La2NiZn (space group R3m); LDA (VWN); electronic density of states near the Fermi level (within about 0.2 eV): 1.177 states/eV per atom; average electron speed at the Fermi level: 2.295 10⁵ m/s